Computed values

thallium gallium telluride (TlGaTe2) (I4/mcm, No. 140), (1 0 0) surface plane, 12.5 Å film by DFT (LDA) (remark: doubtful: it includes the strain energy of another functional's geometry) -> surface energy per unit area 0.3 J/m2
wolframite-type scandium tantalate, (0 0 1) surface plane, 10.1 Å film by DFT (LDA) -> surface energy per unit area 1.7 J/m2
TiNbO4 (I-4m2, No. 119), (1 0 0) surface plane, 5.9 Å film by DFT (LDA) (remark: doubtful: it includes the strain energy of another functional's geometry) -> surface energy per unit area 1.0 J/m2
Nb3Te4 (P6_3/m, No. 176), (0001) surface plane, 9.1 Å film by DFT-r2SCAN (remark: doubtful: it includes the strain energy of another functional's geometry) -> surface energy per unit area 0.9 J/m2
Li4PCl (R-3m, No. 166), (11-20) surface plane, 6.3 Å film by DFT-PBE (remark: doubtful: it includes the strain energy of another functional's geometry) -> surface energy per unit area 0.4 J/m2
Li5Mg (P-62m, No. 189), (10-10) surface plane, 4.6 Å film by MEAM (force field) -> surface energy per unit area 0.4 J/m2
gallium arsenide (GaAs), (1 1 0) surface plane, 12.2 Å film by DFT-PBE -> surface energy per unit area 0.6 J/m2; vs experiment: surface energy 0.76 J/m² ((110) face, fracture surface energy)
L12 MnPt3, (1 1 1) surface plane, 6.8 Å film by MACE-MPA-0 (machine-learned potential) -> surface energy per unit area 1.6 J/m2